Computed values

tetragonal SrZn2Sb2 [I4/mmm] / r2SCAN+rVV10 / density 5.93 g/cm³ / energy above competing phases 79 meV/atom / cohesive energy 2.69 eV/atom
orthorhombic Zn2AlO2N [Cmc21] / r2SCANh / volume 11.2 Å³ per atom
cubic Sr2AlSiO6 [Fm-3m] / r2SCAN / shear modulus 126 GPa / Young's modulus 312 GPa
CaIrO3-type alumina [Cmcm] / r2SCAN0 / static permittivity 41.7 [experiment: Al2O3 (phase not stated): static permittivity = 9.9 (ceramic, at 1 MHz)]
cubic Cu7AuAl16 [Fm-3m] / r2SCAN / energy of formation -0.24 eV per atom
D03 Fe3Ni / r2SCAN / density 8.10 g/cm³ / energy above competing phases 27 meV/atom / cohesive energy 4.70 eV/atom / states at Fermi level 0.69 per eV per atom
tetragonal SrCaMn2Bi2H2 [P4mm], (001) face / r2SCAN (remark: may be polar) / surface energy 1.05 J/m²
corundum-type Mg4Ta2O9 / r2SCAN / energy of formation -3.11 eV per atom
TiNb2C3 [Immm], spin-orbit: if heavy / r2SCAN with the coupling to phonons / Sommerfeld coefficient γ in r2SCAN, with any correction for spin-orbit coupling 7.42 mJ/(mol K²)
rhombohedral NaIrO2 [R-3m] / r2SCAN / calculated band gap 1.94 eV
orthorhombic bismuth arsenide [Pnma] / r2SCAN / calculated band gap 0.00 eV
BO [Pnnm] / r2SCAN / calculated band gap 3.15 eV
cubic Ti3Cu2O [P4132] / r2SCAN / shear modulus 91 GPa / Young's modulus 229 GPa
rhombohedral IrSiTe3 [R-3], (0001) face / r2SCAN+rVV10 / ionization potential 5.12 eV
rhombohedral Te3Se3 [R3], (01-12) face / r2SCAN+rVV10 / surface energy 0.28 J/m²
trigonal Sb2B3N3 [P321] / r2SCAN+rVV10 / energy of formation -1.00 eV per atom
rhombohedral TiWRe2 [R-3m], (01-12) face / r2SCAN / work function 4.06 eV
monoclinic Mg2Cd8Sb3As17 [C2] / r2SCAN+rVV10 / energy of formation -0.17 eV per atom
rhombohedral Si5C6 [R-3c], (10-11) face / r2SCAN (remark: may be polar) / surface energy 2.66 J/m²
cubic BaYMnH6 [F-43m] / HSEsol (remark: without LO-TO splitting) / top optical phonon 1514 cm⁻¹
cubic strontium molybdate(IV) [Pm-3m] / r2SCAN / volume 12.7 Å³ per atom
rhombohedral CoBO3 [R-3c], temperature: 300 / Boltzmann equation in r2SCAN+U+rVV10 / mean lattice thermal conductivity in r2SCAN+U with dispersion forces at 300 K 75.9 W/(m K) / lattice thermal conductivity in its worst direction at 300 K by the Boltzmann equation in r2SCAN+U 71.51 W/(m K) / ratio of the best direction's lattice thermal conductivity to the worst's at 300 K by the Boltzmann equation in r2SCAN+U 1.09 / mean width of the phonons, as a share of their frequency, at 300 K by the Boltzmann equation in r2SCAN+U 0.40 % / share of the lattice thermal conductivity that is tunnelling between modes at 300 K by the Boltzmann equation in r2SCAN+U 0.00 %
rhombohedral NaMgPdAgSb2 [R3m] / r2SCAN+rVV10 / energy of formation -0.39 eV per atom
orthorhombic Y3GaTe6 [Cmc21] / HSE06 / calculated least direct gap 1.54 eV
monoclinic LiGaWMo2O8 [Cm] / HSE06 / calculated least direct gap 2.90 eV / calculated band gap with spin-orbit coupling 2.79 eV / density 6.80 g/cm³ / energy above competing phases 57 meV/atom
tetragonal Rb2PbZnS4 [I-42m] / r2SCAN / volume 27.1 Å³ per atom
tetragonal ThNi2Si2 [I4/mmm], spin-orbit: if heavy / the Boltzmann equation for a metal (r2SCAN, scaled by Ziman's formula, with PBEsol's spin-orbit correction) / phonon-limited resistivity at 77 K by Ziman's formula in r2SCAN, with any correction for spin-orbit coupling 2.92 μΩ cm
rhombohedral Fe2F9 [R32] / r2SCAN+U (remark: the magnetic order is undecided) / largest atomic moment 4.09 μB / magnetisation 0.62 T / lead of parallel spins over the best other order 0.0 meV per magnetic atom
Ti6V4Fe19Si11 [P-4] / r2SCAN / density 6.77 g/cm³ / energy above competing phases 76 meV/atom / cohesive energy 5.06 eV/atom / states at Fermi level 0.33 per eV per atom
monoclinic potassium dititanate [C2/m], (001) face / r2SCAN / surface energy 0.37 J/m²
rhombohedral FeAu2RhO4 [R-3m] / r2SCAN+U / density 10.15 g/cm³ / energy above competing phases 40 meV/atom
monoclinic Cs2HgSnTe4 [C2/c] / r2SCAN / electronic permittivity by r2SCAN 6.25